DFT results

Formula & Space group & System & Functional & Remark & Common logarithm of the equilibrium C-to-host atom ratio in solid solution at 100 °C & Common logarithm of the equilibrium C-to-host atom ratio in solid solution at 400 °C & Common logarithm of the equilibrium C-to-host atom ratio in solid solution at 800 °C \\
\hline
Ti & P63/mmc & interstitial C, under 1 bar each of CH4 and H2, if no compound forms & PBEsol on rescaled r2SCAN geometries & the same calculation in r2SCAN missed its lab check on heats of solution; beyond the dilute limit, so only a formal value & 15.1 & 10.7 & 8.9 \\